DFT results

Crystal, Symmetry, System, Functional, Remark, Result
smithsonite (zinc(II) carbonate), -, -3.6% axial strain in the [0001] direction, AM05, -, total energy per atom referenced to zero strain 4.246 meV per atom; uniaxial tensile stress (negative in compression) -4.146 GPa
Cd2ZnSSe2, I-4m2, -, DFT-LDA, doubtful: it includes the strain energy of another functional's geometry, ΔEf -0.6 eV/atom
Sn3SSeTe, I4mm, in the Pb3SSeTe lattice, GGA-PBEsol, -, mean nearest-neighbour distance 2.833 angstrom; ⟨d⟩ from the Sn site to its 6 NNs 3.097 angstrom
Cd3Sc2O6, R3m, -, GGA-PBEsol, -, mh* (harmonic average over directions) 0.789 mₑ
LuPbAsI2, P-6m2, -, optB88-vdW, -, atomic volume 45 Å³/atom
AgCrP2Se6, -, "sheet, +1.2% uniaxial strain in its plane, at right angles to a shortest lattice vector", HSE, -, EA 4.3 eV
Hf2WGeO8, P2, -, r²SCAN, -, atomic volume 14 Å³/atom
ordered PtGe0.25Si0.75, Pm, -1.2% axial strain in the [100] direction, PET-OMat-S (machine-learned potential), -, total energy per atom referenced to zero strain 0.737 meV per atom; uniaxial tensile stress (negative in compression) -1.264 GPa